When Ruddlesden–Popper Cs2SnI2Cl2 is calculated with HSE06 hybrid DFT, the calculated band gap E_g is 2.02 eV. As measured, it has an optical gap of 2.62 eV (powder, diffuse reflectance).
When strontium nickel tantalum oxide (Sr3NiTaO7) (space group Cmcm, No. 63) is calculated with r2SCAN+U, the atomic volume is 13.1 A^3/atom.